Simulation summary

Q: What does hybrid DFT (HSE06) give for a substitutional Cl impurity (Cl_{Si}) in diamond cubic silicon (Fd-3m, No. 227) (charge +2, spin 1/2, about C2v symmetry, nucleus: Si with 4 Si at 2.35 to 2.37 Å, 3.54 Å from the atom with the most spin, mean of 2 alike)?
A: The net spin on the atom (in its Voronoi cell) is 0.011 electrons, the net s spin on the atom (in its PAW sphere) is 0.002 electrons, the net p spin on the atom (in its PAW sphere) is 0.001 electrons and the net d spin on the atom (in its PAW sphere) is 0.001 electrons.

Task: estimate the r2SCAN+rVV10 result for a surface Cu atom (bonded to 9 Cu, and to Br of the adsorbate; level with the adsorbate-free surface's top heavy atom; one of 10 alike) beside reacted SnBr4 (split into Br2Sn (on Cu) and 2 × Br (on Cu)) on bare Cu(111) (coverage 1.14 per nm²) (remark: other products may be lower).
Answer: shortest bond length Cu-Cu 2.48 Å, longest bond length Cu-Cu 2.54 Å and bond length Cu-Br (to the adsorbate) 2.49 Å

Q: What does transition-state theory on HSE06-D3(BJ)//r2SCAN+rVV10 give for tetrakis(dimethylamido)titanium adsorbed on a full inhibitor layer of bis(dimethylamino)dimethylsilane (bound by SiMe2(NMe2)2 + H* → SiC4H12N* + C2H7N; 2.0 per nm²), less one molecule per cell, on amorphous TiO₂ film surface with an areal OH density of 4.1/nm² (in-plane cell area 1.46 nm², pressure of the gas 10 Pa) (remark: not checked against measurements; one patch of a glass that a learned potential made; with estimated vibrations)?
A: The log10 of the equilibrium fractional coverage by the intact molecule, ignoring reactions (250 °C) is -6.4.

Task: estimate the PBEsol ΔSCF on r2SCAN geometries result for a Ti atom (bonded to 5 N at 2.05 to 2.13 Å and 1 O at 2.12 Å; bonded to the added O; 2.2 Å into the electrode from the electrode's outer plane) at O on N's site (in the electrode's outer plane) in a stack of HfO₂ (monoclinic, (010) orientation) between TiN(001) electrode layers (remark: atoms' shifts narrowly missed their lab check; one small model of the interface; the stack has a lower, rebuilt form).
Answer: core-level Ti 2p binding-energy shift (relative to the same atom without the defect) 0.10 eV, initial-state part of the Ti 2p shift (relative to the same atom without the defect) 0.14 eV and final-state (screening) part of the Ti 2p shift (relative to the same atom without the defect) -0.04 eV

Q: What does PBEsol on r2SCAN geometries give for glide on (0001) with slip vector 1/3[1-100] in indium nitride (InN) (P6₃mc, No. 186) (glide set, εzz = +3% with z normal to the slip plane, energies as enthalpies at the resulting constant σzz) (remark: not checked against measurements)?
A: The unstable stacking fault energy (relaxed only along the normal) is 1230 mJ/m² and the fault energy after the whole slip (relaxed only along the normal) is 49.6 mJ/m².

Task: estimate the HSE06 (partly with r2SCAN force constants) + T-matrix and Boltzmann transport result for Mo at the C position (Mo_{C}) in zincblende silicon carbide (q = +2, Mo relaxed off-site, no electron–phonon scattering, defect density 1e20 cm⁻³, T = 300 K, relaxation time approximation) (remark: the same calculation in r2SCAN missed its lab check on dopants that give free carriers; the defect's scattering is probably a little low; may not be converged in the phonon mesh; from a small supercell, whose images affect the defect strongly).
Answer: phonon frequency (below which 50% of the heat is carried) 1.9 THz and phonon mean free path (below which 50% of the heat is carried) 2700 nm

Task: estimate the r2SCAN + transition-state theory result for one H trapped in an O vacancy in amorphous Ga₂O₃ (average over sites) (remark: a learned potential made the glass; not checked against measurements).
Answer: log10 of the lowest-barrier hop's rate per second (charge +1, from H on metal to a hydroxyl, at 100 °C) -4.2, log10 of the lowest-barrier hop's rate per second (charge +1, from H on metal to a hydroxyl, at 250 °C) 0.7 and log10 of the lowest-barrier hop's rate per second (charge +1, from H on metal to a hydroxyl, at 400 °C) 3.5

Task: estimate the RPBE on r2SCAN geometries result for a neutral vacant Mo site (Va_{Mo}) in dimolybdenum nitride (Mo₂N) (I4₁/amd, No. 141) (remark: not checked against measurements; the host's order may not be its lowest; the perfect host can distort, which makes this less sure; the ideal crystal is unstable in this method).
Answer: formation energy (against bulk Mo) 0.16 eV

Task: estimate the r2SCAN + Boltzmann transport with a constant mean free path result for Nb2CAs MAX phase (P63/mmc) (r2SCAN structure) (remark: not checked against measurements).
Answer: transverse orbital magnetoresistance Δρ/ρ (averaged over three axes, with field times mean free path at 100 T nm) 0.76 %, transverse orbital magnetoresistance Δρ/ρ (averaged over three axes, with field times mean free path at 1000 T nm) 27 %, longitudinal orbital magnetoresistance Δρ/ρ (averaged over three axes, with field times mean free path at 100 T nm) 0.48 % and longitudinal orbital magnetoresistance Δρ/ρ (averaged over three axes, with field times mean free path at 1000 T nm) 14 %

Task: estimate the DFT (r2SCAN) result for an O atom (bonded to 1 In and 3 Ga; to 1 In and 2 Ga without the defect; 2.38 Å from the defect) at an O vacancy holding one H (charge -1; as H on metal; the missing O was bonded to 4 Ga; nearest metals Ga at 1.7 Å, Ga at 2.0 Å, Ga at 2.2 Å, Ga at 2.2 Å and Ga at 3.3 Å) in amorphous InGaO_x (In/Ga = 1/2) (remark: such values missed their lab check; a learned potential made the glass; it may ionize in a larger cell; metals trap two of the electrons, and in HSE06 such forms are almost never as stable as charge +1).
Answer: quadrupole coupling C_Q of ¹⁷O -3.00 MHz and field-gradient asymmetry η 0.41

Task: estimate the ωB97X-D3(BJ) result for the reactant-side complex (gas-phase oxidative addition, Ru(CO)₄ + H₂O → RuH(OH)(CO)₄) (spin-zero state).
Answer: entropy at 298 K and 1 bar relative to the separated reactants -126.7 J/(mol K) and total Hirshfeld charge on the first reactant's atoms -0.15 e

Q: What does DD-RSH-CAM give for Cu at the Ti position (Cu_{Ti}) in tetragonal lead titanate (P4mm, No. 99) (remark: this method missed its lab check on levels)?
A: The emission width at 300 K (electron capture at charge -1) is 0.59 eV.